antipolar o-HfO2 (Pbca) with 12.5% Ho cation substitution compensated by 3.12% vacancies on the O sublattice, stress-free, one quasi-random Hf28Ho4O62 cell | r²SCAN (remark: not checked against measurements) | shortest pseudocubic lattice parameter 5.055 Å | intermediate pseudocubic lattice parameter 5.123 Å | length of the longest pseudocubic cell edge 5.255 Å
antipolar orthorhombic (Pbca) Hf0.5Zr0.5O2 with C on 1.56% of the anion sites and compensating vacancies on 1.56% of the O sites, stress-free, one quasi-random Hf16Zr16CO62 cell | LDA (remark: not checked against measurements) | shortest pseudocubic lattice parameter 4.975 Å | intermediate pseudocubic lattice parameter 5.038 Å | length of the longest pseudocubic cell edge 5.194 Å